Computed values

## Cu2Ge3S2Se3 (R3m, rhombohedral), under 0.5 GPa
r2SCAN results
atomic volume: 18.5 Å^3/atom

## ordered Hf0.25Ti0.75C (Cmmm, orthorhombic)
r2SCAN results
enthalpy of formation: -1.03 eV per atom

## SrPdGa3 (I4mm, tetragonal), using the SrPdAl3 cell parameters
HSE06 results
calculated energy gap: 0.00 eV

## TiSe2 (Pbcn, orthorhombic), -0.8% (001) biaxial strain
r2SCAN results
remark: without LO-TO splitting
highest optical phonon frequency at Γ: 321 cm⁻¹